{"compound": "w-GaN:Gd with Gd at 33.3% of cation sites", "system": "(0001) thin film under +3% biaxial strain, one quasirandom Ga32Gd16N48 supercell", "method": "PBEsol", "remark": "not checked against measurements", "piezoelectrically stiffened longitudinal sound velocity along the c axis [km s⁻¹]": 5.69}